Computed values

With r²SCAN, we obtain for the (1 0 0) facet of tetragonal Ba5O4 (space group I4/m) (8.7-Å-thick slab) a work function of 2.12 eV. With r²SCAN+SOC, we obtain for an As atom occupying a Si lattice site (As_{Si}) (site 2 of 5) in orthorhombic Si4C (space group Imm2) (1/40 substitution) (remark: doubtful: it includes the strain energy of another functional's geometry) a substitution energy of 1.35 eV. Calculations on a two-dimensional structure of MoSSe with r²SCAN (remark: doubtful) yield an ionization energy of 6.20 eV. Calculations on a S atom occupying a N lattice site (S_{N}) (next to 4 Cr, 1 Mo and 1 Ta) in tetragonal TaMo2CrN2 (space group P4mm) (1/8 substitution) with GGA-PBEsol yield a density of states within about 0.4 eV of the Fermi level of 0.519 states/eV per atom, a spin polarisation near the Fermi level of 27.74 %, a net spin moment of the cell of 7.218 μB and a largest spin moment on one atom of 1.839 μB.